Compound; Space group; System; experiment; Functional; Computed E_g [eV]
PtAg2Ir3; P4mm; -; -; DFT (LDA); 0.00
YLa3O6; R-3; -; -; revPBE; 4.02
CuAu-ordered GaAlN2; -; -; -; DFT (LDA); 3.06
GeSiS2Se2; P1; P1 ordering, 67% unlike pairs; -; HSE06+D3(BJ); 2.91
Co4GeSi3; R3; (0001) in-plane biaxial strain of -1.5%; -; SCAN; 0.00
rock-salt CsBr; Fm-3m; -; CsBr (Pm-3m): band gap 7.3 eV; PBE0; 6.33
Zr2ScKO6; P4/mmm; -; -; hybrid DFT (HSE06); 3.03
WHfLi2O6; R3; -; -; DFT-PBE; 3.11
Cu2ClI; R-3m; -; -; DFT (r2SCAN); 0.29
Si6CGe5; P3m1; -; -; GFN1-xTB (tight binding); 0.00
CdSnCl6; -; sheet; -; DFT (LDA); 2.80
Sn3BaO4; Cm; cell parameters taken from PbSn3O4; -; HSE03; 1.09